DFT results

| Compound | Space group | Method | Remark | ΔH_f [eV/atom] | measured |
|---|---|---|---|---|---|
| BeHg2Zn2O5 | C2/m | MACE-MPA-0 (machine-learned potential) | - | -1.06 | - |
| MnNiP | P6̄2m, No. 189 | PBE | - | -0.57 | - |
| SnPN₃ | Amm2, No. 38 | LDA | - | -0.39 | - |
| GeMoS₄ | Imma, No. 74 | PET-MAD-S 1.6 (machine-learned potential) | - | -0.51 | - |
| PtNi₃Ge₂Si₂ | Pm, No. 6 | PBEsol | doubtful: it includes the strain energy of another functional's geometry | -0.51 | - |
| KBa₂Fe₃O₆ | Fmmm, No. 69 | PBE+U | - | -1.96 | - |
| In4Te2SeS | Pm | PBE | - | -0.38 | - |
| Ca₂NiReO₆ | I4/m, No. 87 | PBE+U | - | -2.46 | - |
| Si₃Ge₅ | P4̄3m, No. 215 | LDA | - | 0.02 | - |
| Tl2ClBr | Amm2 | PBEsol | - | -0.92 | - |
| Sc3LaN | Pm-3m | rSCAN | - | -0.53 | - |
| fluorite-type RuO₂ | - | PBE | doubtful: it includes the strain energy of another functional's geometry | -0.81 | RuO2 (P42/mnm): formation enthalpy -72.8 kcal/mol (298 K) |